Simulation summary

crystal; space group; system; functional; lowest zone-center optical phonon frequency (negative if imaginary) [cm⁻¹]; one-third of the trace of the high-frequency dielectric tensor
Y₂O₂Se; P-3m1; in the La₂O₂Se lattice; PBEsol; 88.21; 5.541